Computed values

When Nb₃VRu₂ [Cmmm, #65] is calculated with DFT (r2SCAN), the maximum ρλ over the transport axes is 19.9 ×10⁻¹⁶ Ω m².

When Ca3RhGa3 [C2/m] is calculated with DFT (r2SCAN), the maximum ρλ over the transport axes is 46.2 ×10⁻¹⁶ Ω m².

When Ag₄Au [C2/m, #12] is calculated with DFT (r2SCAN), the maximum ρλ over the transport axes is 10.7 ×10⁻¹⁶ Ω m².

When ordered La₃NSe₁.₅S₀.₅ [C2/m, #12] is calculated with DFT (r2SCAN), the maximum ρλ over the transport axes is 43.5 ×10⁻¹⁶ Ω m².

We ran DFT (r2SCAN) on La₇Rh₄Pt [Cm, #8] and found that its maximum ρλ over the transport axes is 28.6 ×10⁻¹⁶ Ω m².

We ran DFT (r2SCAN) on Fe₂PdSe₄ [C2/m, #12] and found that its maximum ρλ over the transport axes is 46.1 ×10⁻¹⁶ Ω m².

We ran DFT (r2SCAN) on SrRh₄Ga₆ [P6̄m2, #187] and found that its maximum ρλ over the transport axes is 22.2 ×10⁻¹⁶ Ω m².

We ran DFT (r2SCAN) on LaMoFe₁₁ [Imm2, #44] and found that its maximum ρλ over the transport axes is 30.2 ×10⁻¹⁶ Ω m² and its transport spin polarization Pt is 21 %.

We ran DFT (r2SCAN) on TiNi2Ga5 [I4/mmm] and found that its maximum ρλ over the transport axes is 37.3 ×10⁻¹⁶ Ω m².

We ran DFT (r2SCAN) on CuAu₄ [C2/m, #12] and found that its maximum ρλ over the transport axes is 10.0 ×10⁻¹⁶ Ω m².

When ZrTi2Ni2 [P4/mbm] is calculated with DFT (r2SCAN), the maximum ρλ over the transport axes is 25.2 ×10⁻¹⁶ Ω m².

We ran r2SCAN+rVV10 on HgSb₂ [I4₁/amd, #141] and found that its maximum ρλ over the transport axes is 23.3 ×10⁻¹⁶ Ω m².

We ran r2SCAN+rVV10 on BaZrSb₂ [R3̄m, #166] and found that its maximum ρλ over the transport axes is 74.3 ×10⁻¹⁶ Ω m².

When Y3AlTe [C2/m] is calculated with r2SCAN+rVV10, the maximum ρλ over the transport axes is 124 ×10⁻¹⁶ Ω m².

When Zr5BBi3 [P63/mcm] is calculated with DFT (r2SCAN), the maximum ρλ over the transport axes is 50.8 ×10⁻¹⁶ Ω m².

We ran DFT (r2SCAN) on La₃NiGa [C2/m, #12] and found that its maximum ρλ over the transport axes is 28.3 ×10⁻¹⁶ Ω m².